DFT results

compound	symmetry	system	method	remark	result
ordered Hf0.5Zr0.5O2	Pc	tungsten–yttrium defect pair (W_Hf–Y_Zr), polar orthorhombic phase, Hf and Zr in alternate (001) planes, charge -1, spin 1, about C1 symmetry, nucleus: Zr with 7 O at 2.04 to 2.25 Å, 3.44 Å from the atom with the most spin	DD-PBE0 on HSE06 geometries	-	net spin on the atom (in its Voronoi cell) 0.005 electrons
zinc blende GaP	-	magnesium–oxygen defect pair (Mg_Ga–O_P), charge -1, spin 1/2, about Cs symmetry, nucleus: P with 4 Ga at 2.35 to 2.36 Å, 5.95 Å from the atom with the most spin, mean of 2 alike	r²SCAN on HSE06 geometries	-	net spin on the atom (in its Voronoi cell) 0.021 electrons
monoclinic HfO2	P21/c	Si on Hf's site next to Zr on Hf's site, charge +1, spin 1/2, about C1 symmetry, nucleus: Si with 5 O at 1.70 to 1.89 Å, part of the defect, 2.76 Å from the atom with the most spin	PBEsol on HSE06 geometries	-	net spin on the atom (in its Voronoi cell) -0.005 electrons
4H-SiC	P63mc	Si on C's site next to interstitial C, 4H polytype, charge +1, spin 1/2, on the quasi-cubic site of C, about Cs symmetry, nucleus: C with 4 Si at 1.82 to 1.87 Å, 2.7 Å from the atom with the most spin, mean of 2 alike	r²SCAN on HSE06 geometries	this charge is never the stable one	net spin on the atom (in its Voronoi cell) 0.017 electrons
diamond cubic Si	Fd-3m	tin–chromium defect pair (Sn_Si–Cr_i), charge +1, spin 5/2, about C2v symmetry, nucleus: Sn with 4 Si at 2.52 to 2.61 Å and 1 Cr at 2.84 Å, part of the defect, 2.84 Å from the atom with the most spin	PBEsol on HSE06 geometries	-	net spin on the atom (in its Voronoi cell) 0.068 electrons
monoclinic ZrO2	P21/c	C on O's site next to Sc on Zr's site, charge 0, spin 1/2, on the O site with 3 Zr at a mean 2.09 Å, about C1 symmetry, nucleus: Sc with 6 O at 2.07 to 2.26 Å and 1 C at 2.30 Å, part of the defect, 2.3 Å from the atom with the most spin	r²SCAN on HSE06 geometries	this charge is never the stable one	net spin on the atom (in its Voronoi cell) 0.044 electrons
hexagonal La2O3	P-3m1	germanium dopant on a lanthanum site, charge -2, spin 1/2, about C1 symmetry, nucleus: Ge with 2 O at 1.94 to 1.98 Å and 1 La at 3.25 Å, part of the defect and with the most spin	hybrid DFT (HSE06)	this charge is never the stable one	net spin on the atom (in its Voronoi cell) 0.498 electrons; net s spin on the atom (in its PAW sphere) -0.003 electrons; net p spin on the atom (in its PAW sphere) 0.231 electrons; net d spin on the atom (in its PAW sphere) 0.003 electrons
beta-Ga2O3	C2/m	silver dopant on a gallium site, charge 0, spin 1, on the Ga site with 6 O at a mean 2.00 Å, about Cs symmetry, nucleus: Ag with 6 O at 2.08 to 2.18 Å, part of the defect and with the most spin	r²SCAN on HSE06 geometries	-	net spin on the atom (in its Voronoi cell) 0.815 electrons
wurtzite AlN	-	scandium–nitrogen defect pair (Sc_Al–N_i), charge 0, spin 1/2, about Cs symmetry, nucleus: N with 4 Al at 1.87 to 1.90 Å, 2.74 Å from the atom with the most spin, mean of 2 alike	r²SCAN on HSE06 geometries	-	net spin on the atom (in its Voronoi cell) 0.040 electrons
Si2N2O	Cmc21	vanadium (V, which isn't a vacancy) on Si's site, charge -2, spin 3/2, about C1 symmetry, nucleus: Si with 1 O at 1.64 Å and 3 N at 1.65 to 1.75 Å, 3.1 Å from the atom with the most spin	hybrid DFT (HSE06)	-	net spin on the atom (in its Voronoi cell) 0.009 electrons; net s spin on the atom (in its PAW sphere) 0.003 electrons; net p spin on the atom (in its PAW sphere) 0.003 electrons; net d spin on the atom (in its PAW sphere) 0.002 electrons
rutile SnO2	-	fluorine–indium defect pair (F_O–In_Sn), charge +1, spin 1/2, about Cs symmetry, nucleus: Sn with 6 O at 2.05 to 2.08 Å, 4.87 Å from the atom with the most spin, mean of 2 alike	PBEsol on HSE06 geometries	-	net spin on the atom (in its Voronoi cell) -0.001 electrons
cubic GaAs	-	iridium dopant on a gallium site, charge +1, spin 1/2, about C3v symmetry, nucleus: Ga with 4 As at 2.44 to 2.48 Å, 4.08 Å from the atom with the most spin, mean of 3 alike	PBEsol on HSE06 geometries	sensitive to the k-mesh	net spin on the atom (in its Voronoi cell) 0.033 electrons
zinc blende Si0.5Ge0.5	F-43m	cadmium dopant on a silicon site, an ordered alloy, charge 0, spin 1, about C3v symmetry, nucleus: Ge with 3 Si at 2.37 Å and 1 Cd at 2.50 Å, 4.21 Å from the atom with the most spin	hybrid DFT (HSE06)	the ground state is unsure; probably depends on the cell's size	net spin on the atom (in its Voronoi cell) 0.008 electrons; net s spin on the atom (in its PAW sphere) -0.002 electrons; net p spin on the atom (in its PAW sphere) 0.003 electrons; net d spin on the atom (in its PAW sphere) 0.004 electrons
sapphire (Al2O3)	-	molybdenum dopant on an aluminum site, charge 0, spin 3/2, about C3 symmetry, nucleus: Mo with 6 O at 2.03 to 2.08 Å, part of the defect and with the most spin	hybrid DFT (HSE06)	-	net spin on the atom (in its Voronoi cell) 2.380 electrons; net s spin on the atom (in its PAW sphere) 0.009 electrons; net d spin on the atom (in its PAW sphere) 2.151 electrons; net f spin on the atom (in its PAW sphere) 0.002 electrons